Computed values

[r2SCAN+rVV10] CuLu2S4Tl in R3m: magnetic moment = 0.00 μB/atom
[DFT (PBE)] bismuth monotelluride in Fm-3m: magnetic moment = 0.00 μB/atom
[DFT (PBE)] CaHf2N2Se2 in R-3m: magnetic moment = 0.00 μB/atom
[r2SCAN meta-GGA] Cd2GdLi in P4/mmm: magnetic moment = 0.00 μB/atom